Compound & Symmetry & Functional & V/N [Å3/atom] \\
\hline
GeSiO4 & C222_1 & GGA-PBEsol & 14.6 \\